Calculated properties

We ran PBEsol on rescaled r²SCAN geometries on cleavage fracture on a (111) plane decorated with Sc_Rh substitutional defects in Rh in Fm-3m, No. 225 (4.0 Sc per nm² or 1 per 4 primitive cells of the plane, neutral cell, cut between atomic planes 2.19 Å apart) (remark: the same calculation in r2SCAN missed its lab check; may be of another magnetic state) and found that its segregation energy per Sc atom from the bulk to the relaxed fracture surface (negative for an embrittler) is -0.36 eV and its relative change in relaxed W_sep vs. the pure crystal is -4.8 %.